Computed values

At the r2SCAN+rVV10 level, the (110) face of CaSc2Te4 (P2/m) shows a surface energy of 0.6 J/m2.
According to DFT (r2SCAN), the (010) face of CaMo5O8 (P2_1/c) has a surface energy of 1.2 J/m2.
According to DFT (r2SCAN), the (10-17) face of RbPrO2 (R-3m) has a surface energy of 0.6 J/m2.
According to DFT (PBEsol), the (001) surface of La3Si (P42/n) has a surface energy of 0.9 J/m2.
According to DFT (r2SCAN), the (110) face of ordered Ge0.1875Si0.8125 (P1) (remark: may be polar) has a surface energy of 1.6 J/m2.
According to DFT (r2SCAN), the (0001) face of Y2Cu17 (R-3m) has a surface energy of 1.5 J/m2.
At the DFT (PBEsol) level, the (021) face of epsilon-Ag3Sn (Pmmn) shows a surface energy of 0.8 J/m2.
According to DFT (r2SCAN), the (210) face of B2 HfCo (Pm-3m) has a surface energy of 2.5 J/m2.
At the DFT (r2SCAN) level, the (010) face of Hg2CdSe2S (Cmc2_1) shows a surface energy of 0.2 J/m2.
According to DFT (r2SCAN), the (221) face of Y2CdGe2 (P4/mbm) has a surface energy of 1.2 J/m2.
According to r2SCAN+U, the (100) face of Fe3CrV4O16 (C2) has a surface energy of 0.8 J/m2.
According to DFT (r2SCAN), the (104) surface of Ag3Al (P4/nmm) has a surface energy of 0.8 J/m2.
At the r2SCAN+rVV10 level, the (0001) surface of Sb2Te3 (P-3m1) shows a surface energy of 0.1 J/m2.
According to DFT (r2SCAN), the (211) face of RaZrO3 (Pm-3m) has a surface energy of 1.3 J/m2.
According to DFT (r2SCAN), the (311) face of ordered Ga0.875Al0.125Sb (F-43m) has a surface energy of 0.6 J/m2.
According to r2SCAN+rVV10, the (112) surface of AgMg2AlS4 (I-42m) has a surface energy of 0.9 J/m2.